{"compound": "tetragonal ZnPt3Ca2Si4", "space_group": "#115", "method": "rev-vdW-DF2", "density of states within about 0.4 eV of the Fermi energy [states/eV per atom]": 0.386}
{"compound": "thortveitite-type In2Si2O7", "system": "tellurium substituting for indium, 1 in every 10 substituted", "method": "HSE06", "remark": "doubtful: a missing or small moment may come from starting with too little spin, or none", "theoretical max. energy gap near EF [eV]": 2.998, "theoretical energy gap between occupied and unoccupied states [eV]": 0.000}
{"compound": "triclinic Sn2Ni3Sb2", "space_group": "#1", "system": "neutral antisite nickel on the antimony sublattice (5-fold site), 35-atom supercell, referenced to the pure elements", "method": "r2SCAN", "formation energy [eV]": 0.9}
{"compound": "orthorhombic Co2NiO4", "space_group": "#74", "system": "zinc substituting for cobalt (6-fold site), 1 in every 8 substituted", "method": "PBEsol", "remark": "doubtful", "density of states within about 0.4 eV of the Fermi energy [states/eV per atom]": 0.495, "DOS spin polarization near EF [%]": -60.16, "total magnetic moment per cell [μB]": 9, "largest single-site spin moment (m_max) [μB]": 2.323}
{"compound": "monoclinic Al4Cu4WTa3", "space_group": "#8", "method": "optB88-vdW", "remark": "doubtful: it includes the strain energy of another functional's geometry", "formation enthalpy [eV per atom]": -0.2}
{"compound": "tetragonal Bi2InTi5(101)", "space_group": "#140", "system": "t_film = 12.0 Å", "method": "r2SCAN", "density of states within about 0.2 eV of the Fermi energy [states/eV per atom]": 1.105}
{"compound": "tetragonal GaIn6N7", "space_group": "#119", "system": "arsenic substituting for nitrogen (site 1 of 4), 7.14% As-doped", "method": "r2SCAN", "theoretical energy gap between occupied and unoccupied states [eV]": 0.000}
{"compound": "La3NiAlS7", "space_group": "P63", "system": "P substituting for S (site 3 of 3), 1 in 28", "method": "vdW-DF2", "remark": "not the ground state", "total magnetic moment per cell [μB]": 8.998, "largest single-site spin moment (m_max) [μB]": 1.211}
{"compound": "orthorhombic InPtSr(010)", "space_group": "#62", "system": "t_film = 9.1 Å", "method": "PBEsol", "surface energy γ [J/m²]": 0.9}
{"compound": "HfCo4Ge6", "space_group": "I-42m", "method": "GAM", "density of states within about 0.4 eV of the Fermi energy [states/eV per atom]": 0.523}
{"compound": "rhombohedral GeBi2Te4", "space_group": "#166", "system": "rhenium substituting for bismuth, 1 in every 8 substituted", "method": "PET-OMat-S (machine-learned potential)", "remark": "doubtful: it includes the strain energy of another functional's geometry", "substitutional energy [eV]": 2.2}
{"compound": "cubic Sc2O3", "system": "tungsten substituting for scandium (site 1 of 2), 1 in every 16 substituted", "method": "PBEsol", "remark": "doubtful", "largest single-site spin moment (m_max) [μB]": 1.481}